DFT results

* amorphous InGaZnO4, metal with a share of the trapped electrons at interstitial H (charge -1; with two electrons trapped on metals): HSE06 on r2SCAN geometries (remark: such values missed their lab check; a learned potential made the glass; some sites may ionize in a larger cell; some sites aren't minima in HSE06; most sites include a lasting rearrangement of the glass; most sites are probably less stable than at charge +1) mean abs(C_Q) of ⁶⁷Zn for 23 sites with Zn as that atom 23.9 MHz, unsigned ⁶⁷Zn QCC (C_Q), min. over 23 Zn sites 13.1 MHz, greatest magnitude of C_Q = e²qQ/h for ⁶⁷Zn among 23 sites where the species is Zn 47.7 MHz, 1σ spread in the magnitude of C_Q(⁶⁷Zn) across 23 Zn sites 8.6 MHz, size of the quadrupole coupling C_Q of ⁶⁷Zn (mean over the 19 sites where it's bonded to 3 O) 24.1 MHz, size of the quadrupole coupling C_Q of ⁶⁷Zn (mean over the 3 sites where it's bonded to 4 O) 16.7 MHz
* a-InGaZnO (In:Ga:Zn = 1:1:2), nearest metal to an H on metal at an O vacancy holding two H (charge 0): LAK on r2SCAN geometries (remark: such values missed their lab check; a learned potential made the glass; some sites include a lasting rearrangement of the glass) mean abs(C_Q) of ⁶⁷Zn for 4 sites with Zn as that atom 19.1 MHz, unsigned ⁶⁷Zn QCC (C_Q), min. over 4 Zn sites 13.1 MHz, greatest magnitude of C_Q = e²qQ/h for ⁶⁷Zn among 4 sites where the species is Zn 34.0 MHz, 1σ spread in the magnitude of C_Q(⁶⁷Zn) across 4 Zn sites 10.0 MHz